Computed values

RuLaSi [P4/nmm]
functional: DFT-r2SCAN
electrons per atom (filled shells, Si 3p): 2.7
band centre from the Fermi level (filled shells, Si 3p): -3.06 eV

In3IrSr3Ge2 [P-62m]
functional: DFT-r2SCAN
electrons per atom (filled shells, Ge 4s): 1.5
band centre from the Fermi level (filled shells, Ge 4s): -7.89 eV
electrons per atom (filled shells, Ge 4p): 3.5
band centre from the Fermi level (filled shells, Ge 4p): -1.62 eV

Cu2Pd4Zr3 [C2/m]
functional: DFT-r2SCAN
electrons per atom (filled shells, Zr 4d): 3.0
band centre from the Fermi level (filled shells, Zr 4d): -2.68 eV
electrons per atom (filled shells, Pd 4d): 9.2
band centre from the Fermi level (filled shells, Pd 4d): -3.65 eV
electrons per atom (filled shells, Cu 3d): 9.7
band centre from the Fermi level (filled shells, Cu 3d): -3.16 eV

Bi2Sr3 [R-3c]
functional: r2SCAN+rVV10
electrons per atom (filled shells, Bi 6s): 1.8
band centre from the valence band top (filled shells, Bi 6s): -9.39 eV
electrons per atom (filled shells, Bi 6p): 5.0
band centre from the valence band top (filled shells, Bi 6p): -0.77 eV

Ni8YCa3 [R3m]
functional: DFT-r2SCAN
electrons per atom (filled shells, Y 4d): 2.5
band centre from the Fermi level (filled shells, Y 4d): -2.50 eV
electrons per atom (filled shells, Ni 3d): 9.0
band centre from the Fermi level (filled shells, Ni 3d): -1.75 eV

LaAg2InF8 [P2/m]
functional: DFT-r2SCAN
electrons per atom (filled shells, In 5s): 0.5
band centre from the valence band top (filled shells, In 5s): -6.44 eV
electrons per atom (filled shells, In 5p): 0.5
band centre from the valence band top (filled shells, In 5p): -4.94 eV
electrons per atom (filled shells, F 2p): 5.6
band centre from the valence band top (filled shells, F 2p): -3.92 eV

PdIr2RuLa6 [R3]
functional: DFT-r2SCAN
electrons per atom (filled shells, Ir 5d): 8.0
band centre from the Fermi level (filled shells, Ir 5d): -2.62 eV
electrons per atom (filled shells, Pd 4d): 9.2
band centre from the Fermi level (filled shells, Pd 4d): -3.48 eV

CuNi6B2 [Immm]
functional: DFT-r2SCAN
electrons per atom (filled shells, Ni 3d): 8.8
band centre from the Fermi level (filled shells, Ni 3d): -2.02 eV
electrons per atom (filled shells, Cu 3d): 9.7
band centre from the Fermi level (filled shells, Cu 3d): -3.10 eV
electrons per atom (filled shells, B 2p): 2.8
band centre from the Fermi level (filled shells, B 2p): -5.20 eV

Pd4Y3Ge4 [Immm]
functional: DFT-r2SCAN
electrons per atom (filled shells, Ge 4p): 3.0
band centre from the Fermi level (filled shells, Ge 4p): -2.99 eV

ZnIr2Ca2Ge3 [Cm]
functional: DFT-r2SCAN
electrons per atom (filled shells, Ge 4p): 3.1
band centre from the Fermi level (filled shells, Ge 4p): -3.43 eV

Dy2CuS2O14Te2 [P-1]
functional: r2SCAN+U
electrons per atom (filled shells, Te 5p): 1.9
band centre from the valence band top (filled shells, Te 5p): -3.96 eV
electrons per atom (filled shells, S 3p): 1.2
band centre from the valence band top (filled shells, S 3p): -6.54 eV
electrons per atom (filled shells, O 2p): 4.9
band centre from the valence band top (filled shells, O 2p): -2.89 eV

TiGaRb2Br6 [P2_1/c]
functional: r2SCAN+U+rVV10
electrons per atom (filled shells, Rb 4p): 6.0
band centre from the valence band top (filled shells, Rb 4p): -10.11 eV
electrons per atom (filled shells, Ga 4s): 1.9
band centre from the valence band top (filled shells, Ga 4s): -3.01 eV
electrons per atom (filled shells, Ga 4p): 1.0
electrons per atom (filled shells, Ti 3d): 2.5